Computed values

Q: What does HISS give for an O dangling bond (backed by one Si) with F in place of the O near the interface of SiO2 on Si(001) (distance from interface 1 into the amorphous SiO2: 4.0 Å) (remark: one site in one model; not checked against measurements)?
A: The passivation reaction energy (negative if exothermic) exchanging atoms with F2 molecules and O2 molecules (Fermi level at mid-gap of Si) is -2.65 eV.